Computed values

Ba$_2$AgSb (space group R3m, No. 160) | DFT-PBEsol (remark: doubtful) | total (electronic + ionic) dielectric constant 17
Y$_2$SnSe$_4$ (space group C2/m, No. 12) | DFT-PBEsol (remark: doubtful) | total (electronic + ionic) dielectric constant 31
CdZn$_2$Se$_2$Te (space group Cmc2$_1$, No. 36) | DFT-PBEsol (remark: doubtful) | total (electronic + ionic) dielectric constant 11
yttrium monoaluminate (space group Pnma, No. 62), +2.4% [100] uniaxial strain | DFT-r2SCAN | total (electronic + ionic) dielectric constant 17; vs observed: unstrained YAlO3 (orthorhombic, Pnma): static permittivity = 16 (at 1 MHz)
theta-aluminium oxide (space group C2/m, No. 12), (001) biaxial strain, ε = -1% | DFT-PBEsol | total (electronic + ionic) dielectric constant 9; vs observed: unstrained Al2O3 (alumina): static permittivity = 9.4 (polycrystal)
RbPtO6I (space group P312) | r2SCAN+D3(BJ)-ATM | total (electronic + ionic) dielectric constant 7
InBiSb$_2$O$_6$ (space group Pc, No. 7) | DFT-PBEsol | total (electronic + ionic) dielectric constant 16
bronze-phase titania, sheared by +0.75% between the [001] and [010] axes | DFT-PBEsol | total (electronic + ionic) dielectric constant 32; vs observed: unstrained TiO2 (tetragonal): static permittivity = 100 (at 1 MHz)